HfSb (P6<sub>3</sub>/mmc, hexagonal) was studied in r²SCAN, where its mass density equals 10.04 g/cm3, its signed distance to the hull of all other phases (positive above) equals 31 meV atom⁻¹, its crystal binding energy relative to isolated atoms equals 5.05 eV/atom and its DOS(E<sub>F</sub>) equals 0.52 per eV per atom.

Within r²SCAN+rVV10, bismuth bromide (BiBr<sub>3</sub>) (R-3c, rhombohedral) is found to have a mass density of 5.59 g/cm3, a signed distance to the hull of all other phases (positive above) of 29 meV atom⁻¹ and a crystal binding energy relative to isolated atoms of 2.53 eV/atom. Experiment gives BiBr3 (P21/c) a density of 5720 kg/m³ (298 K) and a cohesive energy of 1.96 eV per atom (heats of formation).

Within r²SCAN, AuSb<sub>8</sub>Te (R-3m, rhombohedral) is found to have a mass density of 7.59 g/cm3, a signed distance to the hull of all other phases (positive above) of 74 meV atom⁻¹, a crystal binding energy relative to isolated atoms of 2.57 eV/atom and a DOS(E<sub>F</sub>) of 0.56 per eV per atom.

Rb<sub>3</sub>CrN<sub>3</sub> (P-1, triclinic) was studied in r²SCAN, where its mass density equals 3.76 g/cm3, its signed distance to the hull of all other phases (positive above) equals 6 meV atom⁻¹ and its crystal binding energy relative to isolated atoms equals 3.23 eV/atom.

Within rev-vdW-DF2, GeCl2 (C2/c) is found to have a mass density of 2.84 g/cm3 and a signed distance to the hull of all other phases (positive above) of 27 meV atom⁻¹.

Within r²SCAN, Na3Li2Ir3N3 (P-62m) is found to have a mass density of 6.62 g/cm3, a crystal binding energy relative to isolated atoms of 4.05 eV/atom and a DOS(E<sub>F</sub>) of 0.19 per eV per atom.

AgNbBr<sub>6</sub> (R-3, rhombohedral) was studied in r²SCAN+rVV10, where its mass density equals 5.04 g/cm3, its signed distance to the hull of all other phases (positive above) equals 16 meV atom⁻¹ and its crystal binding energy relative to isolated atoms equals 3.20 eV/atom.

Within r²SCAN+rVV10, Co2Si-type distrontium germanide is found to have a mass density of 4.14 g/cm3, a signed distance to the hull of all other phases (positive above) of -64 meV atom⁻¹ and a crystal binding energy relative to isolated atoms of 3.31 eV/atom.